Simulation summary

Calculations on a C atom (bonded to 3 H and Al, and to W of the surface) of intact adsorbed AlMe2Cl on bare W(110) (coverage 0.88 per nm²) with PBEsol ΔSCF on r2SCAN+rVV10 geometries (remark: its lab check passed, but had no case like this; at best metastable, as a reacted form is lower) yield an EB(C 1s) (EF = 0, calibrated to one experimental line) of 283.45 eV.

With r2SCAN ΔSCF on r2SCAN+rVV10 geometries, we obtain for a C atom (in C5H2F6O2; bonded to 3 F and C; one of 2 alike) of reacted hexafluoroacetylacetone (enol) (inserted into a surface Si-Si bond) on (2×1)-reconstructed Si(100) surface with one Si–NH₂ and one Si–H per dimer, all Si–NH₂ on the same side of the row (coverage 0.85 per nm²) (remark: its lab check passed, but had no case like this; other products may be lower; less sure, as electrons probably drifted into a level that the hole pulls down) an EB(C 1s) (adsorbate-free surface E_vac = 0, calibrated to one experimental line) of 296.82 eV.

Calculations on a C atom (in C4H10Ga; bonded to 2 H, C and Ga; one of 2 alike) of reacted GaEt3 (split into C4H10Ga (on Al) and C2H5 (on Al)) on adsorbate-free Al (111) facet (coverage 0.91 per nm²) with PBEsol ΔSCF on r2SCAN+rVV10 geometries (remark: its lab check passed, but had no case like this; other products may be lower) yield an EB(C 1s) (EF = 0, calibrated to one experimental line) of 283.69 eV.

With HSE06 ΔSCF on r2SCAN+rVV10 geometries, we obtain for a C atom (in a molecule with no bond to the surface; bonded to H, 2 C and Ru; C-C 1.41 to 1.42 Å, C-Ru 2.21 Å; one of 6 alike) of intact adsorbed (benzene)(1,3-cyclohexadiene)ruthenium on hydroxylated α-Al₂O₃(0001) (15.3 bridging OH/nm²) (coverage 0.73 per nm²) (remark: its lab check passed, but had no case like this) an EB(C 1s) (adsorbate-free surface E_vac = 0, calibrated to one experimental line) of 289.53 eV.

Calculations on a C atom (bonded to 3 H and N; one of 4 alike) of intact adsorbed SiMe2(NMe2)2 on adsorbate-free Cu (100) facet (coverage 0.99 per nm²) with PBEsol ΔSCF on r2SCAN+rVV10 geometries (remark: its lab check passed, but had no case like this; the hole is probably overscreened in this small cell) yield an EB(C 1s) (EF = 0, calibrated to one experimental line) of 285.88 eV.

With r2SCAN ΔSCF on r2SCAN+rVV10 geometries, we obtain for a C atom (in C2H10N3Si; bonded to 3 H and N; one of 2 alike) of the adsorbed product of the step N-SiH(NMe2)2* + N2H4 → N-SiH(NMe2)(NHNH2)* + HNMe2 (earlier: SiH(NMe2)3 binds at N-H and loses NMe2 as HNMe2) on β-Si₃N₄ (0001) facet functionalized with NH₂ at 6.0/nm² and NH at 6.0/nm² (coverage 0.67 per nm²) (remark: its lab check passed, but had no case like this; the product may have lower forms) an EB(C 1s) (adsorbate-free surface E_vac = 0, calibrated to one experimental line) of 289.95 eV.

With PBEsol ΔSCF on r2SCAN+rVV10 geometries, we obtain for a C atom (in CH3F4W; bonded to 3 H and W) of the adsorbed product of the step O-WF5* + AlMe3 → O-WMeF4* + AlMe2F (earlier: WF6 binds at O-H and loses F as HF) on low-cristobalite SiO₂ (101) facet terminated by single silanols at 4.9/nm² (coverage 0.61 per nm²) (remark: its lab check passed, but had no case like this; the product may have lower forms) an EB(C 1s) (adsorbate-free surface E_vac = 0, calibrated to one experimental line) of 289.83 eV.

Calculations on a C atom (in C11H10Co2O5; bonded to O and Co; one of 4 alike) of the adsorbed product of the step CCTBA → CO* + C11H10Co2O5* (CCTBA dissociates at its Co-C bond) on clean TiN(100) (coverage 0.86 per nm²) with PBEsol ΔSCF on r2SCAN+rVV10 geometries (remark: its lab check passed, but had no case like this; the product may have lower forms) yield an EB(C 1s) (EF = 0, calibrated to one experimental line) of 286.08 eV.

Calculations on a C atom (in C6H16HfN2; bonded to 3 H and N; one of 2 alike) of the adsorbed product of the step O-H* + O-Hf(NEtMe)3* → (O)2Hf(NEtMe)2* + HNEtMe (earlier: Hf(NEtMe)4 binds at O-H and loses NEtMe as HNEtMe) on hydroxylated monoclinic ZrO₂(1̄11) surface (4.5 bridging OH/nm²) (coverage 0.75 per nm²) with PBEsol ΔSCF on r2SCAN+rVV10 geometries (remark: its lab check passed, but had no case like this; the product may have lower forms) yield an EB(C 1s) (adsorbate-free surface E_vac = 0, calibrated to one experimental line) of 289.98 eV.

With PBEsol ΔSCF on r2SCAN+rVV10 geometries, we obtain for a C atom (in C5HF6O2; bonded to 3 F and C; one of 2 alike) of reacted hexafluoroacetylacetone (enol) (split into C5HF6O2 (on Zn) and H (on O)) on hydroxylated hexagonal (wurtzite) ZnO(101̄0) with terminal OH at 3.0, bridging OH at 3.0 and H₂O at 3.0 per nm² (coverage 0.75 per nm²) (remark: its lab check passed, but had no case like this; other products may be lower) an EB(C 1s) (adsorbate-free surface E_vac = 0, calibrated to one experimental line) of 296.99 eV.

Calculations on a C atom (bonded to H and 2 C) of intact adsorbed NiCp2 on clean RuAl(110) (coverage 1.00 per nm²) with r2SCAN ΔSCF on r2SCAN+rVV10 geometries (remark: its lab check passed, but had no case like this; partly dissociated, with a bond stretched by over 18%) yield an EB(C 1s) (EF = 0, calibrated to one experimental line) of 283.54 eV.

Calculations on a C atom (in C2H6AlO; bonded to 3 H and C) of the adsorbed product of the step O-AlEt2* + H2O → O-AlEt(OH)* + C2H6 (earlier: AlEt3 monomer binds at O-H and loses Et as C2H6) on amorphous InGaZnO4 with 6.9 OH per nm² (coverage 0.86 per nm²) with r2SCAN ΔSCF on r2SCAN+rVV10 geometries (remark: its lab check passed, but had no case like this; one small patch, and a learned potential made the glass; the surface is metastable, as it has a lower form; the product may have lower forms) yield an EB(C 1s) (adsorbate-free surface E_vac = 0, calibrated to one experimental line) of 289.14 eV.

With r2SCAN ΔSCF on r2SCAN+rVV10 geometries, we obtain for a C atom (in C6H18HfN3; bonded to 3 H and N; one of 6 alike) of the adsorbed product of the step S-H* + Hf(NMe2)4 → S-Hf(NMe2)3* + HNMe2 on (2×1)-reconstructed Ge(100) surface with one Ge–SH and one Ge–H per dimer, all Ge–SH on the same side of the row (coverage 0.78 per nm²) (remark: its lab check passed, but had no case like this; the product may have lower forms) an EB(C 1s) (adsorbate-free surface E_vac = 0, calibrated to one experimental line) of 290.85 eV.

Calculations on a C atom (in C8H18HfO2; bonded to 3 H and C; one of 6 alike) of the adsorbed product of the step O-H* + O-Hf(OtBu)3* → (O)2Hf(OtBu)2* + tBuOH (earlier: Hf(OtBu)4 binds at O-H and loses OtBu as tBuOH) on hydroxylated m-HfO₂(1̄11) slab with 2.3 singly coordinated and 2.3 bridge-bonded OH groups per nm² of surface (coverage 0.76 per nm²) with r2SCAN ΔSCF on r2SCAN+rVV10 geometries (remark: its lab check passed, but had no case like this; the product may have lower forms) yield an EB(C 1s) (adsorbate-free surface E_vac = 0, calibrated to one experimental line) of 289.65 eV.

Calculations on a C atom (bonded to H and 2 C, and to Ru of the surface; one of 2 alike) of intact adsorbed HfCp2Me2 on adsorbate-free Ru (0001) facet (coverage 0.99 per nm²) with r2SCAN ΔSCF on r2SCAN+rVV10 geometries (remark: its lab check passed, but had no case like this; partly dissociated, with a bond stretched by over 18%) yield an EB(C 1s) (EF = 0, calibrated to one experimental line) of 284.10 eV.

With r2SCAN ΔSCF on r2SCAN+rVV10 geometries, we obtain for a C atom (bonded to 3 C and Ru) of intact adsorbed Ru(EtCp)2 on Si₀.₅Ge₀.₅(100)-p(2×2) (clean, asymmetric-dimer model) (coverage 0.82 per nm²) (remark: its lab check passed, but had no case like this; one random arrangement of the alloy; partly dissociated, with a bond stretched by over 18%; less sure, as electrons probably drifted into a level that the hole pulls down) an EB(C 1s) (adsorbate-free surface E_vac = 0, calibrated to one experimental line) of 290.07 eV.

With r2SCAN ΔSCF on r2SCAN+rVV10 geometries, we obtain for a C atom (in C12H10Co2O6; bonded to 3 C and Co) of reacted dicobalt hexacarbonyl tert-butylacetylene (rearranged) on Mo(110) with one threefold-site O atom per two top-layer Mo atoms (2×1 periodicity) (coverage 0.55 per nm²) (remark: its lab check passed, but had no case like this; other products may be lower) an EB(C 1s) (EF = 0, calibrated to one experimental line) of 284.46 eV.

Calculations on a C atom (in CO; bonded to O, and to 3 Ir of the surface) of the adsorbed product of the step CCTBA → CO* + C11H10Co2O5* (CCTBA dissociates at its Co-C bond) on adsorbate-free Ir (111) facet (coverage 0.98 per nm²) with r2SCAN ΔSCF on r2SCAN+rVV10 geometries (remark: its lab check passed, but had no case like this; the product may have lower forms) yield an EB(C 1s) (EF = 0, calibrated to one experimental line) of 285.45 eV.

Calculations on a C atom (in C2H7Si; bonded to 3 H and Si; one of 2 alike) of reacted SiHMe3 (split into C2H7Si (on N) and CH3 (on Ga)) on clean GaN(101̄0) (coverage 1.01 per nm²) with r2SCAN ΔSCF on r2SCAN+rVV10 geometries (remark: its lab check passed, but had no case like this; other products may be lower) yield an EB(C 1s) (adsorbate-free surface E_vac = 0, calibrated to one experimental line) of 289.28 eV.

Calculations on a C atom (bonded to N and 2 C; one of 2 alike) of intact adsorbed benzotriazole on clean, distorted cubic TaN(100) surface (coverage 0.65 per nm²) with r2SCAN ΔSCF on r2SCAN+rVV10 geometries (remark: its lab check passed, but had no case like this; the thin slab distorts; the surface is metastable, as it has a lower form; the slab is probably too thin, so it may be 0.4 eV off) yield an EB(C 1s) (EF = 0, calibrated to one experimental line) of 285.85 eV.

With HSE06 ΔSCF on r2SCAN+rVV10 geometries, we obtain for a C atom (bonded to O and Co; one of 6 alike) of gaseous dicobalt octacarbonyl (Co2(CO)8) (isolated molecule) a C 1s BE (vs. E_vac, one-point calibration to experiment) of 294.22 eV and a C 1s XPS peak shift in binding energy, referenced to C with 4 bonded H neighbours in CH₄ vapour of 3.38 eV.

Calculations on a C atom (bonded to 3 H and N; one of 6 alike) of intact adsorbed HfCp(NMe2)3 on adsorbate-free Pd (111) facet (coverage 0.95 per nm²) with r2SCAN ΔSCF on r2SCAN+rVV10 geometries (remark: its lab check passed, but had no case like this) yield an EB(C 1s) (EF = 0, calibrated to one experimental line) of 285.36 eV.

With r2SCAN ΔSCF on r2SCAN+rVV10 geometries, we obtain for a C atom (in C5MoO5; bonded to O and Mo, and to 2 Co of the surface) of the adsorbed product of the step Mo(CO)6 → Mo(CO)5* + CO* on adsorbate-free Co (0001) facet (coverage 1.19 per nm²) (remark: its lab check passed, but had no case like this; the product may have lower forms) an EB(C 1s) (EF = 0, calibrated to one experimental line) of 285.50 eV.

Calculations on a C atom (bonded to O and Co) of intact adsorbed CoCp(CO)2 on pristine NiSi(010) in the Pnma setting with b as the smallest lattice parameter (coverage 0.89 per nm²) with r2SCAN ΔSCF on r2SCAN+rVV10 geometries (remark: its lab check passed, but had no case like this; the thin slab distorts; the surface is metastable, as it has a lower form; partly dissociated, with a bond stretched by over 18%) yield an EB(C 1s) (EF = 0, calibrated to one experimental line) of 285.88 eV.